DFT results

According to r2SCAN+rVV10, the etch step *Hf + *OH + HF(g) + HF(g) → *Hf-F + HF(g) + H2O(g) (HF turning OH into H2O, with a second HF as the proton's relay) on hydroxylated HfO2(-111) in the monoclinic phase, with terminal OH at 2.3 per nm², bridging OH at 2.3 per nm² and H2O at 2.3 per nm² (1.31 nm² cell) (remark: the saddle covers only a later part of the step) has a r(Hf-F) at the TS, bond formed of 2.08 angstrom, a r(F-H) at the TS, bond formed of 1.00 angstrom, a r(O-H) at the TS, bond formed of 0.97 angstrom, a F–H distance at the saddle point, shorter of two bonds broken by the reaction of 1.34 angstrom, a F–H distance at the saddle point, longer of two bonds broken by the reaction of 2.23 angstrom and an oxygen-hafnium distance in the transition-state geometry, for the bond that breaks of 2.27 angstrom.